(11-20) Cu6Zn surface (R-3), 10.1 Å thick film by DFT (PBEsol) → surface energy 1.85 J/m²
(001) Tl2HgSiTe4 surface (I-42m), 14.0 Å thick film by DFT (PBEsol) → surface energy 0.54 J/m²
(100) Pd8AuZn2 surface (C2/m), 13.1 Å thick film by HSE06 hybrid DFT (remark: doubtful: it includes the strain energy of another functional's geometry) → surface energy 1.54 J/m²
(11-20) Zr2Ti2CN3 surface (R3m), 4.7 Å thick film by PET-OMat-S (machine-learned potential) → surface energy 2.77 J/m²
(0001) IrCo2Al4 surface (R-3m), 12.9 Å thick film by rev-vdW-DF2 (remark: doubtful: it includes the strain energy of another functional's geometry) → surface energy 1.94 J/m²
(110) VMnFeGa surface (F-43m), 4.0 Å thick film by r2SCAN meta-GGA (remark: doubtful) → surface energy 1.72 J/m²
(010) Sr3Zn3Ga surface (P-1), 11.1 Å thick film by DFT (PBEsol) → surface energy 0.45 J/m²
(100) ZrTiGeSi3 surface (C2), 6.5 Å thick film by MACE-MPA-0 (machine-learned potential) → surface energy 1.55 J/m²
FeCo4Al5 (P4/mmm), (110) surface, 6.0 Å film by r2SCAN meta-GGA (remark: doubtful) → surface energy 2.20 J/m²
(100) Pd7Ni5 surface (C2/m), 10.9 Å thick film by SOGGA (remark: doubtful: it includes the strain energy of another functional's geometry) → surface energy 2.08 J/m²
(100) SrScAs surface (P4/nmm), 10.6 Å thick film by MS-B86bl (remark: doubtful: it includes the strain energy of another functional's geometry) → surface energy 0.73 J/m²
(11-20) Ba2Zn2O2SeTe surface (P3m1), 10.5 Å thick film by HSE06 hybrid DFT → surface energy 0.38 J/m²
(010) orthorhombic dichromium boride surface, 5.5 Å thick film by r2SCAN meta-GGA → surface energy 3.75 J/m²
TiCoGe (Pnma), (100) surface, 6.1 Å film by BEEF-vdW (remark: doubtful: it includes the strain energy of another functional's geometry) → surface energy 2.25 J/m²
MgCuInTe3 (Cm), (010) surface, 8.9 Å film by DFT-LDA (remark: doubtful: it includes the strain energy of another functional's geometry) → surface energy 0.42 J/m²
BaCuGe3 (I4mm), (100) surface, 9.0 Å film by PBEsol+SOC (remark: doubtful: it includes the strain energy of another functional's geometry) → surface energy 0.74 J/m²
(010) YCuSTe surface (P2_1/c), 7.4 Å thick film by HISS+SOC (remark: doubtful: it includes the strain energy of another functional's geometry) → surface energy 0.82 J/m²
CoGe2 (I4/mcm), (101) surface, 3.8 Å film by HSEsol (remark: doubtful: it includes the strain energy of another functional's geometry) → surface energy 1.25 J/m²
(001) NbNi2 surface (Cmcm), 11.0 Å thick film by MACE-MPA-0 (machine-learned potential) → surface energy 1.98 J/m²
Ni2AuCu (P4mm), (110) surface, 7.7 Å film by optB86b-vdW (remark: doubtful: it includes the strain energy of another functional's geometry) → surface energy 1.86 J/m²
Mg4La2IrRh (Amm2), (010) surface, 4.1 Å film by PET-OMAD-S (machine-learned potential) → surface energy 0.78 J/m²
(100) Ba3Pd2Ga2 surface (Immm), 8.7 Å thick film by PET-OMAD-S (machine-learned potential) → surface energy 0.57 J/m²
GaTaO4 (gallium tantalate) (C2/m), (001) face, 12.8 Å thick film by DFT (PBEsol) → surface energy 0.52 J/m²
(001) MnP-type RhSb surface, 9.5 Å thick film by PET-OMAD-S (machine-learned potential) → surface energy 1.09 J/m²
HgSnBi2 (Fm-3m), (110) surface, 8.1 Å film by r2SCAN meta-GGA → surface energy 0.22 J/m²
(10-10) PtPd2Au surface (R-3m), 8.0 Å thick film by r2SCAN+SOC (remark: doubtful: it includes the strain energy of another functional's geometry) → surface energy 1.63 J/m²
(110) Sc2PdAg surface (P4/mmm), 7.0 Å thick film by PET-MAD-S 1.6 (machine-learned potential) → surface energy 1.27 J/m²
(001) NbCoGe surface (Pnma), 10.6 Å thick film by vdW-DF3-opt2 (remark: doubtful: it includes the strain energy of another functional's geometry) → surface energy 2.99 J/m²
Hf2TiIrO8 (Cmm2), (100) surface, 10.0 Å film by HISS (remark: doubtful: it includes the strain energy of another functional's geometry) → surface energy 1.53 J/m²
(11-20) Ti4C2SbP surface (P-6m2), 6.3 Å thick film by r2SCAN meta-GGA → surface energy 2.01 J/m²
(110) SnGe2Se2Te surface (Cmc2_1), 17.1 Å thick film by HSEsol (remark: doubtful: it includes the strain energy of another functional's geometry) → surface energy 0.14 J/m²
YCuO3 (Pnma), (100) surface, 12.4 Å film by PBEsol+U (remark: doubtful: it includes the strain energy of another functional's geometry) → surface energy 1.07 J/m²